At the HSE06 hybrid DFT level, Ta<sub>i</sub> diffusion in Si-I (path: the lowest for long-range travel, charge 0) (remark: a change of spin could lower the barrier; the same calculation in r2SCAN missed its lab check) shows an activation volume for migration (positive when the barrier increases with pressure) of 14.3 Å^3, a biaxial strain sensitivity of the activation energy for migration, (001) plane, tension positive, signed minimum over orientations of -153 meV/%, a rate of change of the diffusion barrier with equibiaxial tensile strain in the (001) plane, highest value over orientations of -87 meV/%, a min. dE_m/dε over orientations (uniaxial stress ∥ [110], tensile ε > 0) of -95 meV/% and a maximum strain derivative of the migration barrier over orientations, uniaxial stress along [110] (tensile strain positive) of -7 meV/%.
At the HSE06 hybrid DFT level, C migration by the vacancy mechanism in anatase TiO2 in I41/amd (path: the lowest for long-range travel along one line, on O's site, paired with a vacancy of O, charge 0) (remark: a rival form or path lies close; not checked against measurements) shows an activation volume for migration (positive when the barrier increases with pressure) of 2.1 Å^3, a slope of migration energy vs. tensile biaxial strain in the (001) plane of -48 meV/%, a min. dE_m/dε over orientations (uniaxial stress ∥ [100], tensile ε > 0) of -71 meV/% and a maximum strain derivative of the migration barrier over orientations, uniaxial stress along [100] (tensile strain positive) of 33 meV/%.
According to DFT (PBEsol), Sb migration by the interstitial mechanism in zinc-blende SiGe in F-43m (an ordered alloy, path: the lowest for long-range travel within one plane, charge -1) (remark: a rival form or path lies close; not checked against measurements) has an activation volume for migration (positive when the barrier increases with pressure) of 2.9 Å^3, a biaxial strain sensitivity of the activation energy for migration, (001) plane, tension positive, signed minimum over orientations of -128 meV/%, a rate of change of the diffusion barrier with equibiaxial tensile strain in the (001) plane, highest value over orientations of 89 meV/%, a min. dE_m/dε over orientations (uniaxial stress ∥ [110], tensile ε > 0) of -92 meV/% and a maximum strain derivative of the migration barrier over orientations, uniaxial stress along [110] (tensile strain positive) of 51 meV/%.
At the HSE06 hybrid DFT level, Si migration by the interstitial mechanism in HfO2 in Pca21 (path: the lowest for long-range travel along one line, charge 0) (remark: a rival form or path lies close; not checked against measurements) shows an activation volume for migration (positive when the barrier increases with pressure) of 10.1 Å^3, a slope of migration energy vs. tensile biaxial strain in the (001) plane of -132 meV/% and a change in migration barrier per unit tensile strain, uniaxial stress along [100] of 1 meV/%.
At the DFT (PBEsol) level, N<sub>i</sub> diffusion in face-centered cubic Rh (path: the lowest for long-range travel) (remark: this method missed its lab check) shows an activation volume for migration (positive when the barrier increases with pressure) of 2.6 Å^3, a biaxial strain sensitivity of the activation energy for migration, (111) plane, tension positive, signed minimum over orientations of -215 meV/%, a rate of change of the diffusion barrier with equibiaxial tensile strain in the (111) plane, highest value over orientations of -22 meV/% and a change in migration barrier per unit tensile strain, uniaxial stress along [100] of -19 meV/%.
At the r2SCAN meta-GGA level, diffusion of the Al<sub>Ga</sub>-v<sub>Ga</sub> complex in cubic GaP (path: the lowest for long-range travel, charge -3) (remark: a rival form or path lies close; not checked against measurements) shows an activation volume for migration (positive when the barrier increases with pressure) of 0.2 Å^3, a biaxial strain sensitivity of the activation energy for migration, (001) plane, tension positive, signed minimum over orientations of -52 meV/%, a rate of change of the diffusion barrier with equibiaxial tensile strain in the (001) plane, highest value over orientations of 98 meV/%, a min. dE_m/dε over orientations (uniaxial stress ∥ [110], tensile ε > 0) of -28 meV/% and a maximum strain derivative of the migration barrier over orientations, uniaxial stress along [110] (tensile strain positive) of 64 meV/%.
At the HSE06 hybrid DFT level, S<sub>i</sub> diffusion in cubic diamond (C) (path: the lowest for long-range travel, charge 0) (remark: the same calculation in r2SCAN missed its lab check) shows an activation volume for migration (positive when the barrier increases with pressure) of 1.3 Å^3, a biaxial strain sensitivity of the activation energy for migration, (001) plane, tension positive, signed minimum over orientations of -96 meV/%, a rate of change of the diffusion barrier with equibiaxial tensile strain in the (001) plane, highest value over orientations of -56 meV/%, a min. dE_m/dε over orientations (uniaxial stress ∥ [110], tensile ε > 0) of -265 meV/% and a maximum strain derivative of the migration barrier over orientations, uniaxial stress along [110] (tensile strain positive) of 209 meV/%.
At the HSE06 hybrid DFT level, Cl<sub>i</sub> diffusion in zinc-blende InP in F-43m (path: the lowest for long-range travel, charge +1) (remark: the same calculation in r2SCAN missed its lab check) shows an activation volume for migration (positive when the barrier increases with pressure) of 3.0 Å^3, a biaxial strain sensitivity of the activation energy for migration, (001) plane, tension positive, signed minimum over orientations of -34 meV/%, a rate of change of the diffusion barrier with equibiaxial tensile strain in the (001) plane, highest value over orientations of 32 meV/%, a min. dE_m/dε over orientations (uniaxial stress ∥ [110], tensile ε > 0) of -17 meV/% and a maximum strain derivative of the migration barrier over orientations, uniaxial stress along [110] (tensile strain positive) of 38 meV/%.
At the r2SCAN meta-GGA level, diffusion of the Ni<sub>Mo</sub>-v<sub>Mo</sub> complex in body-centered cubic Mo (path: the lowest for long-range travel) (remark: the same calculation in PBEsol missed its lab check) shows an activation volume for migration (positive when the barrier increases with pressure) of -0.4 Å^3, a biaxial strain sensitivity of the activation energy for migration, (110) plane, tension positive, signed minimum over orientations of -44 meV/%, a rate of change of the diffusion barrier with equibiaxial tensile strain in the (110) plane, highest value over orientations of 44 meV/%, a min. dE_m/dε over orientations (uniaxial stress ∥ [100], tensile ε > 0) of -17 meV/% and a maximum strain derivative of the migration barrier over orientations, uniaxial stress along [100] (tensile strain positive) of 14 meV/%.
At the DFT (PBEsol) level, diffusion of the F<sub>O</sub>-v<sub>O</sub> complex in wurtzite ZnO in P6<sub>3</sub>mc (path: the lowest for long-range travel within one plane, charge +1) (remark: a rival form or path lies close; not checked against measurements) shows an activation volume for migration (positive when the barrier increases with pressure) of 12.1 Å^3, a slope of migration energy vs. tensile biaxial strain in the (001) plane of -90 meV/%, a min. dE_m/dε over orientations (uniaxial stress ∥ [100], tensile ε > 0) of -39 meV/% and a maximum strain derivative of the migration barrier over orientations, uniaxial stress along [100] (tensile strain positive) of -12 meV/%.
According to DFT (PBEsol), diffusion of the Co<sub>Ru</sub>-v<sub>Ru</sub> complex in hcp Ru (path: the lowest for long-range travel) (remark: a rival form or path lies close; this method missed its lab check) has an activation volume for migration (positive when the barrier increases with pressure) of 1.8 Å^3, a slope of migration energy vs. tensile biaxial strain in the (001) plane of -79 meV/%, a min. dE_m/dε over orientations (uniaxial stress ∥ [100], tensile ε > 0) of -53 meV/% and a maximum strain derivative of the migration barrier over orientations, uniaxial stress along [100] (tensile strain positive) of 13 meV/%.
At the r2SCAN meta-GGA level, In<sub>i</sub> diffusion in A-La<sub>2</sub>O<sub>3</sub> (path: the lowest for long-range travel within one plane, charge +1) (remark: a rival form or path lies close; not checked against measurements) shows an activation volume for migration (positive when the barrier increases with pressure) of 19.9 Å^3, a slope of migration energy vs. tensile biaxial strain in the (001) plane of 189 meV/%, a min. dE_m/dε over orientations (uniaxial stress ∥ [100], tensile ε > 0) of -4 meV/% and a maximum strain derivative of the migration barrier over orientations, uniaxial stress along [100] (tensile strain positive) of 117 meV/%.
At the HSE06 hybrid DFT level, Zn<sub>i</sub> diffusion in alpha-quartz SiO<sub>2</sub> (path: the lowest for long-range travel along one line, charge 0) (remark: a rival form or path lies close; not checked against measurements) shows an activation volume for migration (positive when the barrier increases with pressure) of 7.2 Å^3, a slope of migration energy vs. tensile biaxial strain in the (001) plane of -37 meV/%, a min. dE_m/dε over orientations (uniaxial stress ∥ [100], tensile ε > 0) of -31 meV/% and a maximum strain derivative of the migration barrier over orientations, uniaxial stress along [100] (tensile strain positive) of -6 meV/%.
At the r2SCAN meta-GGA level, Ge<sub>i</sub> diffusion in wurtzite AlN in P6<sub>3</sub>mc (path: the lowest for long-range travel within one plane, charge 0) (remark: a rival form or path lies close; not checked against measurements) shows an activation volume for migration (positive when the barrier increases with pressure) of -0.3 Å^3, a slope of migration energy vs. tensile biaxial strain in the (001) plane of 30 meV/%, a min. dE_m/dε over orientations (uniaxial stress ∥ [100], tensile ε > 0) of -83 meV/% and a maximum strain derivative of the migration barrier over orientations, uniaxial stress along [100] (tensile strain positive) of 197 meV/%.
According to HSE06 hybrid DFT, Ga<sub>i</sub> diffusion in MgO in Fm-3m (path: the lowest for long-range travel, charge +3) (remark: a rival form or path lies close; not checked against measurements) has an activation volume for migration (positive when the barrier increases with pressure) of 0.6 Å^3, a biaxial strain sensitivity of the activation energy for migration, (001) plane, tension positive, signed minimum over orientations of -321 meV/%, a rate of change of the diffusion barrier with equibiaxial tensile strain in the (001) plane, highest value over orientations of 147 meV/%, a min. dE_m/dε over orientations (uniaxial stress ∥ [110], tensile ε > 0) of -161 meV/% and a maximum strain derivative of the migration barrier over orientations, uniaxial stress along [110] (tensile strain positive) of 70 meV/%.
At the r2SCAN meta-GGA level, Br<sub>i</sub> diffusion in HfZrO<sub>4</sub> in Pc (an ordered alloy, path: the lowest for long-range travel along one line, charge +1) (remark: a rival form or path lies close; not checked against measurements) shows an activation volume for migration (positive when the barrier increases with pressure) of -1.4 Å^3, a slope of migration energy vs. tensile biaxial strain in the (001) plane of 121 meV/% and a change in migration barrier per unit tensile strain, uniaxial stress along [100] of 33 meV/%.
According to r2SCAN meta-GGA, diffusion of the Sn<sub>Ga</sub>-v<sub>Ga</sub> complex in wurtzite GaN in P6<sub>3</sub>mc (path: the lowest for long-range travel within one plane, charge -2) (remark: a rival form or path lies close; not checked against measurements) has an activation volume for migration (positive when the barrier increases with pressure) of 1.2 Å^3, a slope of migration energy vs. tensile biaxial strain in the (001) plane of -34 meV/%, a min. dE_m/dε over orientations (uniaxial stress ∥ [100], tensile ε > 0) of -34 meV/% and a maximum strain derivative of the migration barrier over orientations, uniaxial stress along [100] (tensile strain positive) of 2 meV/%.
At the DFT (PBEsol) level, vacancy-mediated vanadium diffusion on the aluminum sublattice in fcc Al (path: the lowest for long-range travel) (remark: this method missed its lab check) shows an activation volume for migration (positive when the barrier increases with pressure) of 5.3 Å^3, a biaxial strain sensitivity of the activation energy for migration, (111) plane, tension positive, signed minimum over orientations of -53 meV/%, a rate of change of the diffusion barrier with equibiaxial tensile strain in the (111) plane, highest value over orientations of -8 meV/%, a min. dE_m/dε over orientations (uniaxial stress ∥ [100], tensile ε > 0) of -75 meV/% and a maximum strain derivative of the migration barrier over orientations, uniaxial stress along [100] (tensile strain positive) of 25 meV/%.
At the DFT (PBEsol) level, Mo<sub>i</sub> diffusion in 4H-SiC in P6<sub>3</sub>mc (path: the lowest for long-range travel within one plane, charge +1) (remark: a rival form or path lies close; not checked against measurements) shows an activation volume for migration (positive when the barrier increases with pressure) of 4.5 Å^3.
According to DFT (PBEsol), B<sub>i</sub> diffusion in rock-salt ZrN (path: the lowest for long-range travel) (remark: a rival form or path lies close; not checked against measurements) has an activation volume for migration (positive when the barrier increases with pressure) of -0.5 Å^3, a biaxial strain sensitivity of the activation energy for migration, (001) plane, tension positive, signed minimum over orientations of -61 meV/%, a rate of change of the diffusion barrier with equibiaxial tensile strain in the (001) plane, highest value over orientations of 164 meV/%, a min. dE_m/dε over orientations (uniaxial stress ∥ [100], tensile ε > 0) of -120 meV/% and a maximum strain derivative of the migration barrier over orientations, uniaxial stress along [100] (tensile strain positive) of 69 meV/%.
At the DFT (PBEsol) level, Hf<sub>i</sub> diffusion in monoclinic ZrO<sub>2</sub> (path: the lowest for long-range travel along one line, charge +4) (remark: a rival form or path lies close; not checked against measurements) shows an activation volume for migration (positive when the barrier increases with pressure) of 11.2 Å^3, a slope of migration energy vs. tensile biaxial strain in the (001) plane of 76 meV/% and a change in migration barrier per unit tensile strain, uniaxial stress along [100] of -88 meV/%.
According to DFT (PBEsol), diffusion of the N<sub>As</sub>-v<sub>As</sub> complex in CuAu-I ordered InGaAs<sub>2</sub> (an ordered alloy, path: the lowest for long-range travel along one line, charge +1) (remark: a rival form or path lies close; not checked against measurements) has an activation volume for migration (positive when the barrier increases with pressure) of 8.4 Å^3, a slope of migration energy vs. tensile biaxial strain in the (001) plane of 70 meV/%, a min. dE_m/dε over orientations (uniaxial stress ∥ [100], tetragonal cell, tensile ε > 0) of -61 meV/% and a highest slope of migration energy versus tensile strain among orientations, uniaxial stress along [100] (tetragonal axes) of 126 meV/%.
According to HSE06 hybrid DFT, diffusion of the Be<sub>Ga</sub>-v<sub>Ga</sub> complex in monoclinic Ga<sub>2</sub>O<sub>3</sub> (path: the lowest for long-range travel along one line, charge -4) (remark: the pair may not be bound; a rival form or path lies close; not checked against measurements) has an activation volume for migration (positive when the barrier increases with pressure) of 1.9 Å^3, a slope of migration energy vs. tensile biaxial strain in the (001) plane of 52 meV/% and a change in migration barrier per unit tensile strain, uniaxial stress along [100] of 47 meV/%.
According to DFT (PBEsol), diffusion of the Au<sub>Ir</sub>-v<sub>Ir</sub> complex in fcc Ir (path: the lowest for long-range travel) (remark: this method missed its lab check) has an activation volume for migration (positive when the barrier increases with pressure) of 3.3 Å^3, a biaxial strain sensitivity of the activation energy for migration, (111) plane, tension positive, signed minimum over orientations of -159 meV/%, a rate of change of the diffusion barrier with equibiaxial tensile strain in the (111) plane, highest value over orientations of -81 meV/%, a min. dE_m/dε over orientations (uniaxial stress ∥ [100], tensile ε > 0) of -193 meV/% and a maximum strain derivative of the migration barrier over orientations, uniaxial stress along [100] (tensile strain positive) of 56 meV/%.